DFT results

Q: What does r2SCAN+rVV10 give for RuO4 adsorbed on a full inhibitor layer of CF3COOH (bound by CF3COOH → C2O2F3* + ½ H2; 6.3 per nm²), less one molecule per cell, on bare Ru(0001) (1.57 nm² cell) (remark: not checked against measurements; it binds more strongly between the inhibitors)?
A: The adsorption energy of the intact molecule, negative when bound is -0.32 eV.

Task: estimate the HSE06 ΔSCF on r2SCAN+rVV10 geometries result for a Si atom (bonded to 4 Cl, and to 2 O of the surface) of intact adsorbed SiCl4 on amorphous InGaZnO₄ with 6.9 OH groups/nm² (surface concentration Γ = 0.86 nm⁻²) (remark: not checked against measurements; one small patch, and a learned potential made the glass; the surface is metastable, as it has a lower form; at best metastable, as a reacted form is lower).
Answer: Si 2p3/2 chemical shift referenced to the silicon atom bonded to 4 Cl in the free SiCl₄ molecule -1.83 eV

Q: What does r2SCAN+rVV10 give for monoclinic (P21/c) HfO2 with Mg on 3.12% of the cation sites and compensating vacancies on 1.56% of the O sites (clamped to the polar phase's (001) plane at +2% biaxial strain, in its own lowest orientation, one quasi-random Hf31MgO63 cell)?
A: The mean BEC of Mg is 2.26 e, the mean BEC of Hf is 5.10 e and the mean BEC of O is -2.55 e.

Task: estimate the HSE06 result for a substitutional La impurity at the Si site in beta-silicon nitride (remark: less sure for a partly filled d or f shell; the host's gap may be too narrow; not checked against measurements).
Answer: (1-/0) acceptor level above the valence band 1.83 eV and (1-/0) acceptor level below the conduction band 3.94 eV

Task: estimate the scalar-relativistic r2SCAN result for a two-atom system of uncharged Ga and Ag in free space (lowest electronic state found, unrestricted calculation).
Answer: 2M_S at R = 1.3 Å 2, 2M_S at R = 1.4 Å 0.00, 2M_S at R = 1.5 Å 0.00, 2M_S at R = 1.6 Å 0.00, 2M_S at R = 1.8 Å 0.00 and 2M_S at R = 2 Å 0.00

Task: estimate the r2SCAN+rVV10 result for monoclinic (P21/c) Hf0.5Zr0.5O2 with Y on 6.25% of the cation sites and compensating vacancies on 1.56% of the O sites (clamped to the polar phase's (001) plane at +3% biaxial strain, in its own lowest orientation, one quasi-random Hf15Zr15Y2O63 cell).
Answer: mean BEC of Y 3.91 e, mean BEC of Hf 5.13 e, mean BEC of Zr 5.21 e and mean BEC of O -2.58 e

Task: estimate the PBEsol result for substitutional Ru on the Mo site at the 1/2⟨111⟩ 71° mixed dislocation in molybdenum (#229) (Burgers vector b = 1/2⟨111⟩, ξ = ⟨111⟩, glide on (110), linear defect density of 1 per 8.1 Å) (remark: the same calculation in r2SCAN missed its lab check in other metals).
Answer: binding energy to the dislocation (positive = attractive) 0.76 eV

Q: What does r2SCAN with semicore states give for a Zn atom (bonded to 4 O at 1.96 to 2.10 Å) in amorphous In-Zn oxide (In:Zn = 1:5) (defect-free, quenched sample 1) (remark: such values missed their lab check; a learned potential made the glass)?
A: The ⁶⁷Zn NMR quadrupolar coupling parameter C_Q is 21.0 MHz.

Q: What does HSE06 give for a near-interface H_i at the GaN(11̄00)/SiO₂ interface (5.7 Å into the GaN from interface 1, bonded to 1 Ga + 1 N at charge +1, bonded to 3 Ga at charge -1) (remark: one site in one model; one charge is only metastable; the H stays a proton, with its electrons on the stack's own atoms; this method missed its lab check)?
A: The vertical CTL from q = 0 to q = +1 with respect to the GaN VBM is 2.38 eV, the relaxation energy after the vertical transition from charge 0 to +1 is 0.97 eV and the ΔQ between the relaxed geometries of charge states +1 and 0 is 2.6 amu^½ Å.

Task: estimate the transition-state theory on ωB97M(2)//ωB97M-V result for the gas-phase reaction AlH2I → AlH + HI (remark: not checked against measurements).
Answer: lg(k∞/s⁻¹) at T = 200 °C -15.6, lg(k∞/s⁻¹) at T = 300 °C -10.4 and lg(k∞/s⁻¹) at T = 400 °C -6.8

Q: What does RPBE//rev-vdW-DF2 give for N transfer from adsorbed HCN to the Si/Ti-terminated C54-TiSi₂(131) surface (unit cell with a < b < c) to give CH* and N* (remark: not checked against measurements; the surface itself rearranges)?
A: The ΔE_rxn (species adsorbed separately) is -1.06 eV.

Task: estimate the vdW-DF2 result for CF₃COOH on O-precovered Ir(111) (quarter monolayer, fcc hollows, 2×2 periodicity) (coverage 0.98 per nm², reacted: split into C2O2F3 (on Ir) and H (on O), 1 O-H bond opened) (remark: not checked against measurements; other products may be lower).
Answer: reactive adsorption energy relative to the gas-phase molecule (negative = exothermic) -0.77 eV